Calculated properties

RPBE//r²SCAN+rVV10 gives initially bare α-Al2O3(1-102), after replacing 6.6 O per nm² by 2 Br each (1.22 nm² cell) (remark: a rebuilt layer, which a real surface needn't reach) a vacuum level offset between the modified and unmodified surfaces (modified minus unmodified), referenced to the bulk-like region of the slab of 1.75 eV.
RPBE//r²SCAN+rVV10 gives the initially clean (10-10) surface of GaN after 1.0 N per nm² have each been replaced by 3 F (A = 0.99 nm² per surface cell) a vacuum level offset between the modified and unmodified surfaces (modified minus unmodified), referenced to the bulk-like region of the slab of 1.26 eV.
harmonic transition-state theory on RPBE//rev-vdW-DF2 predicts that the reaction Ir(acac)(CO)2* → Ir(CH3C(O)CC(CH3)O)(CO)2* + H* on Ir(211) precovered with 6.6 CH3 per nm² (1.82 nm² cell, acac: acetylacetonate) (remark: may be too fast, as any rise to the separated fragments isn't counted) has a log₁₀ of the reaction probability per gas-surface collision at 300 °C, without blocking by the layer of -28.4.
TASK gives B on Si's site near the interface of pseudomorphic Si0.75Ge0.25 on Si(001) (2.1 Å into the Si0.75Ge0.25 from interface 1, at a site bonded to 4 Si) (remark: one site in one model; shallow levels aren't counted) a q (E_VBM ≤ EF ≤ E_CBM, Si0.75Ge0.25) of -1 e.